Relaxed structures from a DFT study of these cases:
- a 2-atom Pd cluster on β-Si3N4(10-10) with 4.5 NH2 and 4.5 NH per nm²
- a single Pd adatom on β-Si3N4(10-10) with 4.5 NH2 and 4.5 NH per nm²
- a 3-atom Pd cluster on β-Si3N4(10-10) with 4.5 NH2 and 4.5 NH per nm²
- a 4-atom Pd cluster on β-Si3N4(10-10) with 4.5 NH2 and 4.5 NH per nm²
- a 5-atom Pd cluster on β-Si3N4(10-10) with 4.5 NH2 and 4.5 NH per nm²
- a 6-atom Pd cluster on β-Si3N4(10-10) with 4.5 NH2 and 4.5 NH per nm²

They can include metastable forms and reference structures, such as a clean host or a free molecule. Learned potentials proposed many of the starting structures, and made any amorphous part.

A slab (H30N54Pd5Si36, net moment 2 μB), relaxed in PBEsol with the first 48 atoms held:
125
Lattice="11.5584 0 0 -1.5723 11.451 0 0 0 27.6" pbc="T T F"
H 10.956 0.417 2
H 8.768 2.326 2
H 6.58 4.234 2
H 4.391 6.142 2
H 2.203 8.051 2
H 0.014 9.96 2
H 4.838 0.961 3.159
H 2.649 2.87 3.159
H 0.461 4.778 3.159
H 9.831 6.686 3.159
H 7.642 8.595 3.159
H 5.454 10.504 3.159
Si 10.872 0.317 3.477
Si 8.683 2.225 3.477
Si 6.495 4.134 3.477
Si 4.306 6.042 3.477
Si 2.118 7.951 3.477
Si -0.071 9.859 3.477
N 5.232 0.477 3.956
N 9.247 0.663 3.975
N 3.044 2.386 3.956
N 7.058 2.571 3.975
N 0.855 4.294 3.956
N 4.87 4.48 3.975
N 10.225 6.203 3.956
N 2.681 6.388 3.975
N 8.037 8.111 3.956
N 0.493 8.297 3.975
N 5.848 10.02 3.956
N 9.863 10.205 3.975
N 0.355 1.511 4.179
N 9.725 3.42 4.179
N 7.536 5.328 4.179
N 5.348 7.237 4.179
N 3.159 9.145 4.179
N 0.971 11.054 4.179
Si 1.998 1.186 4.629
Si -0.19 3.095 4.629
Si 9.18 5.004 4.629
Si 6.991 6.912 4.629
Si 4.803 8.82 4.629
Si 2.614 10.729 4.629
Si 6.138 1.516 4.997
Si 3.95 3.425 4.997
Si 1.761 5.333 4.997
Si -0.427 7.242 4.997
Si 8.943 9.15 4.997
Si 6.754 11.059 4.997
N 2.868 4.425 5.95
N 7.875 10.13 5.947
N 7.258 0.598 5.953
N 5.062 2.505 5.96
N 0.701 6.341 5.958
N 10.062 8.233 5.953
N 4.933 8.913 6.349
N 2.732 10.838 6.348
N 2.12 1.286 6.364
N -0.07 3.184 6.373
N 9.297 5.086 6.372
N 7.127 7.02 6.369
Si 3.265 0.388 7.316
Si 1.064 2.279 7.325
Si 10.43 4.189 7.335
Si 8.24 6.094 7.33
Si 6.071 8.028 7.322
Si 3.883 9.938 7.287
Si 7.395 0.739 7.693
Si 5.213 2.643 7.705
Si 2.994 4.556 7.673
Si 0.818 6.467 7.692
Si 10.198 8.361 7.681
Si 8.002 10.268 7.673
N 9.058 0.406 8.115
N 6.892 2.364 8.103
N 4.638 4.248 8.088
N 9.649 9.941 8.147
N 2.454 6.128 8.221
N 0.274 8.044 8.185
N 4.149 1.449 8.333
N -0.187 5.23 8.346
N 9.192 7.131 8.303
N 2.935 8.854 8.261
N 6.968 9.078 8.326
N 4.77 10.991 8.289
N 0.173 1.252 8.424
N 9.55 3.162 8.441
N 1.962 3.347 8.353
N 7.336 5.08 8.432
N 5.165 6.984 8.399
N 0.773 10.81 8.387
Si 10.074 1.576 8.845
Si 5.692 5.386 8.815
Si 3.536 7.346 8.821
Si 1.353 9.249 8.82
Si -0.867 11.116 8.847
Si 7.905 3.502 8.941
H 0.342 4.659 9.017
H 2.461 2.814 9.076
H 4.404 1.102 9.279
H 9.365 6.813 9.254
H 6.577 9.28 9.262
H 4.733 10.853 9.329
N 5.456 5.034 10.546
N 9.88 1.347 10.598
N 3.55 7.44 10.592
N 1.346 9.218 10.588
N -1.026 10.868 10.565
N 8.171 3.631 10.697
Pd 5.48 2.852 10.752
H 4.476 5.141 10.833
H 10.241 0.426 10.867
H 0.611 9.877 10.898
H 9.907 10.16 10.943
Pd 7.776 1.543 10.989
H 9.124 3.9 10.963
H 4.476 7.327 11.007
H 1.13 8.315 11.019
Pd 3.421 9.705 11.044
H 10.388 2.028 11.171
H 6.022 5.571 11.211
H 2.856 6.952 11.16
H 0.867 0.085 11.262
H 7.465 4.078 11.286
Pd 5.792 10.524 11.437
Pd 5.398 0.597 11.896

A slab (H30N54Pd5Si36, net moment 2 μB), relaxed in rev-vdW-DF2 with the first 48 atoms held:
125
Lattice="11.5584 0 0 -1.5723 11.451 0 0 0 27.6" pbc="T T F"
H 10.956 0.417 2
H 8.768 2.326 2
H 6.58 4.234 2
H 4.391 6.142 2
H 2.203 8.051 2
H 0.014 9.96 2
H 4.838 0.961 3.159
H 2.649 2.87 3.159
H 0.461 4.778 3.159
H 9.831 6.686 3.159
H 7.642 8.595 3.159
H 5.454 10.504 3.159
Si 10.872 0.317 3.477
Si 8.683 2.225 3.477
Si 6.495 4.134 3.477
Si 4.306 6.042 3.477
Si 2.118 7.951 3.477
Si -0.071 9.859 3.477
N 5.232 0.477 3.956
N 9.247 0.663 3.975
N 3.044 2.386 3.956
N 7.058 2.571 3.975
N 0.855 4.294 3.956
N 4.87 4.48 3.975
N 10.225 6.203 3.956
N 2.681 6.388 3.975
N 8.037 8.111 3.956
N 0.493 8.297 3.975
N 5.848 10.02 3.956
N 9.863 10.205 3.975
N 0.355 1.511 4.179
N 9.725 3.42 4.179
N 7.536 5.328 4.179
N 5.348 7.237 4.179
N 3.159 9.145 4.179
N 0.971 11.054 4.179
Si 1.998 1.186 4.629
Si -0.19 3.095 4.629
Si 9.18 5.004 4.629
Si 6.991 6.912 4.629
Si 4.803 8.82 4.629
Si 2.614 10.729 4.629
Si 6.138 1.516 4.997
Si 3.95 3.425 4.997
Si 1.761 5.333 4.997
Si -0.427 7.242 4.997
Si 8.943 9.15 4.997
Si 6.754 11.059 4.997
N 7.258 0.601 5.961
N 5.065 2.505 5.959
N 2.865 4.42 5.954
N 0.695 6.334 5.959
N 10.06 8.228 5.957
N 7.874 10.132 5.954
N 2.112 1.278 6.368
N -0.072 3.183 6.374
N 9.298 5.098 6.377
N 7.11 7.018 6.369
N 4.923 8.912 6.357
N 2.724 10.83 6.356
Si 3.26 0.388 7.328
Si 1.063 2.28 7.334
Si 10.437 4.197 7.338
Si 8.238 6.109 7.332
Si 6.064 8.03 7.332
Si 3.876 9.938 7.305
Si 7.394 0.75 7.707
Si 5.215 2.652 7.7
Si 3 4.56 7.681
Si 0.828 6.478 7.693
Si 10.203 8.377 7.686
Si 8.005 10.279 7.684
N 9.059 0.419 8.13
N 6.887 2.374 8.139
N 4.648 4.254 8.095
N 2.463 6.139 8.216
N 0.285 8.06 8.17
N 9.656 9.956 8.161
N 4.16 1.454 8.322
N 1.965 3.353 8.349
N -0.194 5.254 8.333
N 9.171 7.164 8.303
N 2.946 8.869 8.315
N 6.964 9.087 8.335
N 4.77 10.997 8.303
N 7.336 5.102 8.443
N 5.17 6.996 8.433
N 0.783 10.823 8.43
N 0.179 1.263 8.451
N 9.561 3.175 8.456
Si 5.689 5.394 8.84
Si 10.08 1.584 8.87
Si 7.92 3.529 8.92
Si 3.537 7.347 8.853
Si 1.351 9.251 8.852
Si -0.861 11.127 8.882
H 2.364 2.884 9.167
H 0.19 4.781 9.152
H 4.34 1.174 9.301
H 9.072 7.067 9.311
H 6.584 9.273 9.275
H 4.714 10.871 9.334
N 9.861 1.365 10.62
N 5.441 4.997 10.561
N 3.517 7.37 10.623
N 1.307 9.156 10.62
N -1.033 10.874 10.597
N 8.088 3.596 10.687
H 4.45 5.05 10.82
H 10.193 0.444 10.912
Pd 5.349 2.75 10.999
H 9.019 3.882 11.001
H 1.08 8.237 11.011
H 0.586 9.805 10.963
H 9.877 10.189 10.976
Pd 7.714 1.49 11.097
H 4.423 7.251 11.073
H 10.363 2.046 11.2
H 7.362 4.059 11.233
H 2.805 6.867 11.153
Pd 3.393 9.651 11.177
H 0.883 0.077 11.298
H 5.954 5.558 11.25
Pd 5.79 10.453 11.583
Pd 5.365 0.502 12.174

A slab (H30N54Pd5Si36, net moment 2 μB), relaxed in PBEsol with the first 48 atoms held:
125
Lattice="11.5584 0 0 -1.5723 11.451 0 0 0 27.6" pbc="T T F"
H 10.956 0.417 2
H 8.768 2.326 2
H 6.58 4.234 2
H 4.391 6.142 2
H 2.203 8.051 2
H 0.014 9.96 2
H 4.838 0.961 3.159
H 2.649 2.87 3.159
H 0.461 4.778 3.159
H 9.831 6.686 3.159
H 7.642 8.595 3.159
H 5.454 10.504 3.159
Si 10.872 0.317 3.477
Si 8.683 2.225 3.477
Si 6.495 4.134 3.477
Si 4.306 6.042 3.477
Si 2.118 7.951 3.477
Si -0.071 9.859 3.477
N 5.232 0.477 3.956
N 9.247 0.663 3.975
N 3.044 2.386 3.956
N 7.058 2.571 3.975
N 0.855 4.294 3.956
N 4.87 4.48 3.975
N 10.225 6.203 3.956
N 2.681 6.388 3.975
N 8.037 8.111 3.956
N 0.493 8.297 3.975
N 5.848 10.02 3.956
N 9.863 10.205 3.975
N 0.355 1.511 4.179
N 9.725 3.42 4.179
N 7.536 5.328 4.179
N 5.348 7.237 4.179
N 3.159 9.145 4.179
N 0.971 11.054 4.179
Si 1.998 1.186 4.629
Si -0.19 3.095 4.629
Si 9.18 5.004 4.629
Si 6.991 6.912 4.629
Si 4.803 8.82 4.629
Si 2.614 10.729 4.629
Si 6.138 1.516 4.997
Si 3.95 3.425 4.997
Si 1.761 5.333 4.997
Si -0.427 7.242 4.997
Si 8.943 9.15 4.997
Si 6.754 11.059 4.997
N 7.252 0.596 5.945
N 5.065 2.513 5.95
N 2.879 4.416 5.949
N 0.687 6.324 5.952
N 10.062 8.237 5.952
N 7.868 10.146 5.951
N 2.115 1.272 6.369
N -0.078 3.171 6.365
N 9.311 5.094 6.363
N 7.12 7.006 6.366
N 4.931 8.92 6.362
N 2.735 10.825 6.374
Si 3.221 0.357 7.331
Si 1.049 2.265 7.333
Si 10.421 4.168 7.326
Si 8.248 6.089 7.318
Si 6.051 8.003 7.319
Si 3.852 9.888 7.318
Si 7.399 0.738 7.665
Si 5.196 2.654 7.682
Si 3.006 4.537 7.683
Si 0.815 6.446 7.683
Si 10.193 8.367 7.684
Si 8.001 10.279 7.682
N 6.833 2.308 8.12
N 4.663 4.237 8.15
N 2.452 6.111 8.148
N 9.636 9.945 8.148
N 9.018 0.407 8.161
N 0.273 8.023 8.169
N 1.998 3.306 8.305
N -0.233 5.239 8.334
N 9.144 7.157 8.338
N 6.949 9.071 8.333
N 4.752 10.988 8.322
N 0.143 1.236 8.403
N 4.244 1.352 8.371
N 9.52 3.151 8.414
N 7.347 5.041 8.377
N 5.128 6.972 8.371
N 2.958 8.871 8.405
N 0.75 10.77 8.39
H 4.996 0.652 8.653
Si 5.722 5.42 8.842
Si 10.079 1.576 8.904
Si 7.882 3.461 8.866
Si 3.486 7.292 8.87
Si 1.313 9.213 8.897
Si -0.87 11.128 8.886
H 9.593 6.645 9.103
H 7.372 8.578 9.125
H 0.143 4.777 9.166
H 5.122 10.539 9.164
H 2.217 2.979 9.289
Pd 3.812 1.796 10.43
N 10.042 1.327 10.608
N 7.699 3.163 10.555
N 5.769 5.489 10.625
N 3.237 7.105 10.568
N 1.093 9.162 10.607
N -1.056 10.915 10.629
H 6.748 2.959 10.91
H 3.224 6.139 10.949
H -0.703 9.979 10.902
H 9.517 11.092 10.895
H 9.16 1.619 11.041
H 6.715 5.281 10.963
H 5.481 6.417 10.952
H 1.498 8.322 11.035
H 10.857 1.706 11.118
H 1.415 10.013 11.094
H 8.258 3.658 11.249
H 3.664 7.755 11.229
Pd 1.943 3.46 11.489
Pd 4.513 4.064 11.508
Pd 1.717 0.841 11.629
Pd 3.493 2.16 12.941

A slab (H30N54Pd5Si36, net moment 2 μB), relaxed in rev-vdW-DF2 with the first 48 atoms held:
125
Lattice="11.5584 0 0 -1.5723 11.451 0 0 0 27.6" pbc="T T F"
H 10.956 0.417 2
H 8.768 2.326 2
H 6.58 4.234 2
H 4.391 6.142 2
H 2.203 8.051 2
H 0.014 9.96 2
H 4.838 0.961 3.159
H 2.649 2.87 3.159
H 0.461 4.778 3.159
H 9.831 6.686 3.159
H 7.642 8.595 3.159
H 5.454 10.504 3.159
Si 10.872 0.317 3.477
Si 8.683 2.225 3.477
Si 6.495 4.134 3.477
Si 4.306 6.042 3.477
Si 2.118 7.951 3.477
Si -0.071 9.859 3.477
N 5.232 0.477 3.956
N 9.247 0.663 3.975
N 3.044 2.386 3.956
N 7.058 2.571 3.975
N 0.855 4.294 3.956
N 4.87 4.48 3.975
N 10.225 6.203 3.956
N 2.681 6.388 3.975
N 8.037 8.111 3.956
N 0.493 8.297 3.975
N 5.848 10.02 3.956
N 9.863 10.205 3.975
N 0.355 1.511 4.179
N 9.725 3.42 4.179
N 7.536 5.328 4.179
N 5.348 7.237 4.179
N 3.159 9.145 4.179
N 0.971 11.054 4.179
Si 1.998 1.186 4.629
Si -0.19 3.095 4.629
Si 9.18 5.004 4.629
Si 6.991 6.912 4.629
Si 4.803 8.82 4.629
Si 2.614 10.729 4.629
Si 6.138 1.516 4.997
Si 3.95 3.425 4.997
Si 1.761 5.333 4.997
Si -0.427 7.242 4.997
Si 8.943 9.15 4.997
Si 6.754 11.059 4.997
N 7.25 0.594 5.95
N 5.063 2.512 5.954
N 2.88 4.415 5.953
N 0.684 6.321 5.956
N 10.06 8.233 5.956
N 7.865 10.142 5.955
N 2.11 1.27 6.374
N -0.083 3.168 6.37
N 9.308 5.092 6.366
N 7.118 7.006 6.367
N 4.927 8.919 6.364
N 2.731 10.825 6.379
Si 3.221 0.361 7.342
Si 1.048 2.268 7.342
Si 10.422 4.172 7.335
Si 8.249 6.092 7.324
Si 6.052 8.007 7.323
Si 3.855 9.894 7.327
Si 7.403 0.743 7.673
Si 5.202 2.665 7.687
Si 3.016 4.547 7.689
Si 0.823 6.454 7.691
Si 10.202 8.375 7.69
Si 8.009 10.288 7.687
N 6.84 2.318 8.125
N 9.648 9.958 8.146
N 9.029 0.42 8.164
N 4.671 4.247 8.169
N 2.464 6.122 8.152
N 0.284 8.034 8.175
N 2.009 3.31 8.303
N -0.223 5.244 8.331
N 9.146 7.168 8.333
N 6.949 9.085 8.328
N 4.759 10.993 8.328
N 0.154 1.251 8.441
N 4.231 1.376 8.383
N 9.528 3.164 8.442
N 7.355 5.053 8.4
N 5.137 6.986 8.393
N 2.968 8.884 8.43
N 0.761 10.784 8.426
H 4.955 0.689 8.714
Si 10.082 1.585 8.927
Si 7.885 3.47 8.884
Si 5.731 5.434 8.864
Si 3.493 7.301 8.886
Si 1.321 9.221 8.919
Si -0.867 11.133 8.908
H 0.056 4.851 9.232
H 9.488 6.73 9.189
H 7.269 8.663 9.201
H 5.082 10.576 9.203
H 2.175 3.022 9.296
Pd 3.808 1.783 10.513
N 10.016 1.319 10.631
N 7.686 3.163 10.572
N 3.238 7.103 10.582
N 1.091 9.143 10.63
N 5.778 5.505 10.652
N -1.076 10.895 10.65
H 6.746 2.941 10.93
H -0.739 9.958 10.921
H 9.498 11.053 10.91
H 6.718 5.294 10.999
H 3.205 6.146 10.971
H 5.501 6.434 10.981
H 9.121 1.565 11.058
H 1.45 8.286 11.057
H 1.424 9.967 11.146
H 10.801 1.708 11.172
H 8.25 3.635 11.276
H 3.642 7.756 11.253
Pd 1.891 3.47 11.575
Pd 4.496 4.083 11.594
Pd 1.689 0.819 11.732
Pd 3.471 2.166 13.052

A slab (H30N54Pd6Si36, net moment 2 μB), relaxed in r2SCAN+rVV10 with the first 48 atoms held:
126
Lattice="11.5584 0 0 -1.5723 11.451 0 0 0 27.6" pbc="T T F"
H 10.956 0.417 2
H 8.768 2.326 2
H 6.58 4.234 2
H 4.391 6.142 2
H 2.203 8.051 2
H 0.014 9.96 2
H 4.838 0.961 3.159
H 2.649 2.87 3.159
H 0.461 4.778 3.159
H 9.831 6.686 3.159
H 7.642 8.595 3.159
H 5.454 10.504 3.159
Si 10.872 0.317 3.477
Si 8.683 2.225 3.477
Si 6.495 4.134 3.477
Si 4.306 6.042 3.477
Si 2.118 7.951 3.477
Si -0.071 9.859 3.477
N 5.232 0.477 3.956
N 9.247 0.663 3.975
N 3.044 2.386 3.956
N 7.058 2.571 3.975
N 0.855 4.294 3.956
N 4.87 4.48 3.975
N 10.225 6.203 3.956
N 2.681 6.388 3.975
N 8.037 8.111 3.956
N 0.493 8.297 3.975
N 5.848 10.02 3.956
N 9.863 10.205 3.975
N 0.355 1.511 4.179
N 9.725 3.42 4.179
N 7.536 5.328 4.179
N 5.348 7.237 4.179
N 3.159 9.145 4.179
N 0.971 11.054 4.179
Si 1.998 1.186 4.629
Si -0.19 3.095 4.629
Si 9.18 5.004 4.629
Si 6.991 6.912 4.629
Si 4.803 8.82 4.629
Si 2.614 10.729 4.629
Si 6.138 1.516 4.997
Si 3.95 3.425 4.997
Si 1.761 5.333 4.997
Si -0.427 7.242 4.997
Si 8.943 9.15 4.997
Si 6.754 11.059 4.997
N 2.87 4.405 5.95
N 0.693 6.331 5.936
N 10.061 8.226 5.945
N 7.26 0.595 5.954
N 5.063 2.501 5.95
N 7.871 10.137 5.952
N 2.098 1.282 6.348
N -0.092 3.171 6.347
N 9.308 5.138 6.361
N 7.101 7.022 6.363
N 4.905 8.918 6.357
N 2.713 10.824 6.356
Si 3.218 0.366 7.299
Si 1.032 2.259 7.303
Si 10.389 4.155 7.283
Si 8.208 6.077 7.314
Si 6.016 7.988 7.314
Si 3.839 9.903 7.307
Si 7.375 0.729 7.688
Si 5.177 2.634 7.682
Si 2.988 4.532 7.679
Si 0.824 6.463 7.656
Si 10.193 8.366 7.665
Si 7.982 10.268 7.681
N 2.441 6.118 8.13
N 0.277 8.047 8.112
N 9.62 9.916 8.139
N 9.012 0.382 8.193
N 6.805 2.296 8.158
N 4.615 4.207 8.167
N 4.139 1.412 8.292
N 9.466 3.114 8.288
N 1.935 3.328 8.289
N 7.29 5.042 8.335
N -0.217 5.216 8.267
N 9.134 7.149 8.349
N 6.967 9.025 8.309
N 0.725 10.789 8.349
N 4.774 10.944 8.297
N 0.134 1.223 8.362
N 5.116 6.961 8.381
N 2.935 8.861 8.362
Si 7.869 3.481 8.849
Si 1.315 9.237 8.816
Si -0.908 11.108 8.836
Si 10.076 1.602 8.852
Si 5.683 5.381 8.867
Si 3.491 7.286 8.851
H 0.251 4.702 9.036
H 8.485 7.628 8.976
H 3.806 1.539 9.237
H 6.539 9.249 9.198
H 4.397 11.115 9.219
H 1.75 3.309 9.292
Pd 10.161 5.971 9.956
N 7.821 3.221 10.545
N -1.129 10.924 10.53
N 10.096 1.656 10.594
N 5.673 5.146 10.563
N 3.371 7.039 10.553
N 1.317 9.259 10.588
H 6.886 3.336 10.92
H -1.325 10.003 10.919
H 0.926 10.127 10.934
H 10.544 0.838 10.994
H 9.158 1.79 10.974
H 4.789 5.254 11.041
H 2.463 7.171 11.027
H 2.255 9.159 10.958
Pd 10.892 3.647 11.097
H 8.449 3.845 11.062
Pd 1.26 5.437 11.086
H 6.433 5.562 11.093
H 0.896 0.077 11.203
H 4.133 7.309 11.159
Pd 0.089 7.726 11.513
Pd 8.973 7.151 11.83
Pd -0.76 5.635 12.748

A slab (H30N54Pd6Si36, net moment 2 μB), relaxed in r2SCAN+rVV10 with the first 48 atoms held:
126
Lattice="11.5584 0 0 -1.5723 11.451 0 0 0 27.6" pbc="T T F"
H 10.956 0.417 2
H 8.768 2.326 2
H 6.58 4.234 2
H 4.391 6.142 2
H 2.203 8.051 2
H 0.014 9.96 2
H 4.838 0.961 3.159
H 2.649 2.87 3.159
H 0.461 4.778 3.159
H 9.831 6.686 3.159
H 7.642 8.595 3.159
H 5.454 10.504 3.159
Si 10.872 0.317 3.477
Si 8.683 2.225 3.477
Si 6.495 4.134 3.477
Si 4.306 6.042 3.477
Si 2.118 7.951 3.477
Si -0.071 9.859 3.477
N 5.232 0.477 3.956
N 9.247 0.663 3.975
N 3.044 2.386 3.956
N 7.058 2.571 3.975
N 0.855 4.294 3.956
N 4.87 4.48 3.975
N 10.225 6.203 3.956
N 2.681 6.388 3.975
N 8.037 8.111 3.956
N 0.493 8.297 3.975
N 5.848 10.02 3.956
N 9.863 10.205 3.975
N 0.355 1.511 4.179
N 9.725 3.42 4.179
N 7.536 5.328 4.179
N 5.348 7.237 4.179
N 3.159 9.145 4.179
N 0.971 11.054 4.179
Si 1.998 1.186 4.629
Si -0.19 3.095 4.629
Si 9.18 5.004 4.629
Si 6.991 6.912 4.629
Si 4.803 8.82 4.629
Si 2.614 10.729 4.629
Si 6.138 1.516 4.997
Si 3.95 3.425 4.997
Si 1.761 5.333 4.997
Si -0.427 7.242 4.997
Si 8.943 9.15 4.997
Si 6.754 11.059 4.997
N 7.25 0.597 5.946
N 2.878 4.421 5.949
N 7.869 10.133 5.944
N 5.064 2.51 5.955
N 0.692 6.326 5.951
N 10.067 8.231 5.952
N 7.112 7.013 6.345
N 4.92 8.933 6.341
N 2.108 1.277 6.36
N -0.074 3.188 6.361
N 9.302 5.111 6.356
N 2.714 10.822 6.353
Si 3.239 0.371 7.313
Si 1.049 2.273 7.314
Si 10.421 4.19 7.308
Si 8.242 6.111 7.304
Si 6.049 8.018 7.281
Si 3.866 9.927 7.292
Si 7.376 0.725 7.675
Si 5.189 2.624 7.688
Si 2.999 4.535 7.675
Si 0.812 6.46 7.676
Si 10.185 8.364 7.682
Si 7.983 10.261 7.672
N 9.034 0.414 8.096
N 9.628 9.94 8.145
N 6.833 2.308 8.157
N 4.635 4.206 8.172
N 2.445 6.109 8.169
N 0.275 8.042 8.165
N 4.143 1.426 8.317
N 1.967 3.326 8.307
N -0.218 5.248 8.278
N 5.106 6.942 8.257
N 9.146 7.161 8.301
N 2.947 8.868 8.319
N 6.948 9.058 8.283
N 4.763 10.979 8.281
N 0.15 1.242 8.393
N 9.516 3.164 8.384
N 7.332 5.071 8.359
N 0.753 10.799 8.389
Si 10.068 1.583 8.814
Si 7.875 3.499 8.836
Si 5.701 5.42 8.788
Si 3.511 7.318 8.764
Si 1.341 9.239 8.825
Si -0.886 11.111 8.843
H 2.311 2.882 9.149
H 4.409 1.035 9.223
H 8.8 7.29 9.245
H -0.222 5.073 9.271
H 6.794 9.014 9.295
H 4.689 10.862 9.297
N 7.69 3.369 10.544
N 3.479 7.26 10.527
N -1.029 10.856 10.548
N 9.903 1.399 10.571
N 5.67 5.435 10.553
N 1.305 9.242 10.588
H 7.29 2.506 10.945
H 6.417 4.824 10.889
H 0.414 9.669 10.871
H 9.655 10.484 10.915
H 10.779 1.226 11.045
H 9.453 2.205 10.989
H 4.818 5.064 10.961
H 2.976 6.516 10.995
H 3.267 8.165 10.963
H 1.348 8.336 11.038
Pd 6.881 11.259 11.101
H 0.997 0.017 11.213
H 8.26 3.881 11.204
Pd 5.561 7.546 11.18
Pd 2.914 10.629 11.16
Pd 6.234 0.833 11.972
Pd 7.527 8.911 12.057
Pd 5.109 9.757 12.123

A slab (H30N54Pd6Si36, net moment 2 μB), relaxed in r2SCAN+rVV10 with the first 48 atoms held:
126
Lattice="11.5584 0 0 -1.5723 11.451 0 0 0 27.6" pbc="T T F"
H 10.956 0.417 2
H 8.768 2.326 2
H 6.58 4.234 2
H 4.391 6.142 2
H 2.203 8.051 2
H 0.014 9.96 2
H 4.838 0.961 3.159
H 2.649 2.87 3.159
H 0.461 4.778 3.159
H 9.831 6.686 3.159
H 7.642 8.595 3.159
H 5.454 10.504 3.159
Si 10.872 0.317 3.477
Si 8.683 2.225 3.477
Si 6.495 4.134 3.477
Si 4.306 6.042 3.477
Si 2.118 7.951 3.477
Si -0.071 9.859 3.477
N 5.232 0.477 3.956
N 9.247 0.663 3.975
N 3.044 2.386 3.956
N 7.058 2.571 3.975
N 0.855 4.294 3.956
N 4.87 4.48 3.975
N 10.225 6.203 3.956
N 2.681 6.388 3.975
N 8.037 8.111 3.956
N 0.493 8.297 3.975
N 5.848 10.02 3.956
N 9.863 10.205 3.975
N 0.355 1.511 4.179
N 9.725 3.42 4.179
N 7.536 5.328 4.179
N 5.348 7.237 4.179
N 3.159 9.145 4.179
N 0.971 11.054 4.179
Si 1.998 1.186 4.629
Si -0.19 3.095 4.629
Si 9.18 5.004 4.629
Si 6.991 6.912 4.629
Si 4.803 8.82 4.629
Si 2.614 10.729 4.629
Si 6.138 1.516 4.997
Si 3.95 3.425 4.997
Si 1.761 5.333 4.997
Si -0.427 7.242 4.997
Si 8.943 9.15 4.997
Si 6.754 11.059 4.997
N 7.26 0.6 5.935
N 5.051 2.497 5.945
N 2.874 4.414 5.949
N 7.869 10.141 5.943
N 0.688 6.33 5.957
N 10.061 8.23 5.954
N 2.715 10.816 6.343
N 2.106 1.276 6.351
N -0.089 3.172 6.365
N 9.289 5.078 6.364
N 7.121 7.002 6.359
N 4.959 8.944 6.356
Si 3.224 0.354 7.296
Si 1.037 2.252 7.309
Si 10.41 4.167 7.322
Si 8.226 6.07 7.316
Si 6.037 7.981 7.304
Si 3.836 9.886 7.277
Si 7.383 0.745 7.657
Si 5.17 2.619 7.669
Si 2.986 4.53 7.678
Si 0.81 6.458 7.694
Si 10.191 8.356 7.687
Si 8.002 10.284 7.666
N 9.03 0.421 8.096
N 6.819 2.316 8.095
N 9.62 9.929 8.14
N 4.619 4.185 8.169
N 2.439 6.094 8.172
N 0.259 8.031 8.214
N 4.139 1.406 8.293
N 1.938 3.322 8.304
N -0.248 5.247 8.3
N 5.124 6.923 8.309
N 9.12 7.158 8.305
N 2.925 8.823 8.27
N 6.971 9.039 8.331
N 0.743 10.774 8.334
N 4.738 10.983 8.262
N 0.149 1.214 8.381
N 9.511 3.141 8.418
N 7.324 5.044 8.394
Si 7.866 3.458 8.844
Si 5.678 5.377 8.837
Si 3.507 7.296 8.831
Si -0.872 11.086 8.842
Si 10.083 1.562 8.852
Si 1.354 9.244 8.854
H 7.524 8.486 8.988
H 4.199 11.311 9.096
H 2.241 2.909 9.175
H 0.01 4.874 9.204
H 9.377 6.788 9.211
H 4.236 1.137 9.275
Pd 5.614 9.818 9.919
N 3.308 7.187 10.532
N -0.93 10.796 10.533
N 10.105 1.426 10.61
N 7.648 3.148 10.566
N 5.597 5.168 10.554
N 1.51 9.344 10.585
H 6.792 3.656 10.838
H 4.716 4.845 10.925
H 3.104 6.288 10.937
H 9.709 10.583 10.932
H 11.033 1.541 11
H 1.871 8.472 10.974
H 0.636 9.616 11.026
Pd 6.912 0.992 11.072
H 9.452 2.022 11.103
H 5.906 5.972 11.103
H 3.966 7.72 11.104
Pd 3.37 10.514 11.064
H 8.364 3.573 11.15
H -0.405 11.393 11.161
Pd 7.543 11.088 11.39
Pd 6.75 8.552 11.774
Pd 5.319 10.421 12.754
